Computed values

* UNiSi₂ (001) (space group Cmcm): r2SCAN meta-GGA work function 3.99 eV
* Hf₃Pb₂CN (001) (space group P2₁/m): r2SCAN meta-GGA work function 4.60 eV